1. dried amorphous SiO2 substrate with exposed, strained silicon sites and 1.4 × 10¹⁴ free OH groups per cm², C atom (in C2H3O2; bonded to 3 H and C) of reacted acetic acid (split into C2H3O2 (on Si) and H (on O)), coverage 0.69 × 10¹⁴ cm⁻²: r²SCAN ΔSCF on r²SCAN+rVV10 geometries (remark: not checked against measurements; one small patch, and a learned potential made the glass; the surface is metastable, as it has a lower form; other products may be lower) C 1s core-electron binding energy shift (ΔCEBE) relative to C bound to 3 H and C in an isolated AcOH molecule 0.01 eV, C 1s chemical shift in the initial-state approximation, referenced to carbon bonded to 3 H and one C in the free AcOH molecule 0.66 eV, core-hole screening contribution to the C 1s binding energy shift with respect to C bound to 3 H and another C in gaseous AcOH -0.65 eV